DFT results

Crystal  Space group  System  Method  Remark  Result
TiP-type hafnium phosphide  P6<sub>3</sub>/mmc, no. 194  Se<sub>P</sub> center (site 2 of 2), 1 out of 16  r²SCAN+D3(BJ)-ATM+SOC  -  average DOS within approximately ±0.4 eV of the Fermi level 0.298 states/eV per atom
rutile VO2  P42/mnm  Sb substituting for V, 1 in 8  GGA-PBEsol  -  average DOS within approximately ±0.4 eV of the Fermi level 0.470 states/eV per atom; spin polarization P close to the Fermi level 74.07 %; net spin magnetization integrated over the cell 7.963 μB; largest local spin magnetic moment μ<sub>spin</sub> 0.999 μB
Si<sub>3</sub>GeSn<sub>2</sub>  P3m1, no. 156  P<sub>Sn</sub> center (next to 4 Si), 12.5% P doping  PW91  -  average DOS within approximately ±0.4 eV of the Fermi level 0.175 states/eV per atom
NbW<sub>3</sub>S<sub>8</sub>  P-6m2, no. 187  V<sub>S</sub><sup>×</sup> center (site 2 of 4), supercell size: 36 atoms  PBE+D3(BJ)  doubtful: the average over energy may be far from the value at the Fermi level itself, and can even change the other way  average DOS within approximately ±0.4 eV of the Fermi level 0.207 states/eV per atom
TiTaGe2Si2  C2  Sc substituting for Ta, 1 in 6  GGA-PBEsol  -  average DOS within approximately ±0.4 eV of the Fermi level 0.293 states/eV per atom
Ti<sub>3</sub>Nb<sub>3</sub>Al<sub>2</sub>C<sub>4</sub>  P-3m1, no. 164  -  GGA-PBEsol  -  average DOS within approximately ±0.4 eV of the Fermi level 0.309 states/eV per atom
TiPt7Si8  Pm  neutral Ti-on-Pt antisite (site 3 of 7), 32-atom cell  r2SCAN meta-GGA  -  average DOS within approximately ±0.4 eV of the Fermi level 0.327 states/eV per atom
LiFe6Si4  R-3m  -  PW91  -  average DOS within approximately ±0.4 eV of the Fermi level 0.730 states/eV per atom; spin polarization P close to the Fermi level -59.45 %; largest local spin magnetic moment μ<sub>spin</sub> 1.526 μB
HfZrCN  P4/mmm, no. 123  Pb<sub>Hf</sub> center, 1 out of 8  GGA-PBE  -  average DOS within approximately ±0.4 eV of the Fermi level 0.226 states/eV per atom
CoAl<sub>4</sub>  R-3m, no. 166  Mn<sub>Co</sub> center, 25% Mn doping  rSCAN  -  average DOS within approximately ±0.4 eV of the Fermi level 0.413 states/eV per atom; spin polarization P close to the Fermi level -8.57 %; net spin magnetization integrated over the cell 5.34 μB; largest local spin magnetic moment μ<sub>spin</sub> 3.336 μB
FeSe  P4/nmm  -  DFT-LDA  doubtful: a missing or small moment may come from starting with too little spin, or none  average DOS within approximately ±0.4 eV of the Fermi level 0.801 states/eV per atom
ordered PtGe<sub>0.5</sub>Si<sub>0.5</sub>  Pmc2<sub>1</sub>, no. 26  Zn<sub>Si</sub> center, 1 out of 8  GGA-PBE  -  average DOS within approximately ±0.4 eV of the Fermi level 0.257 states/eV per atom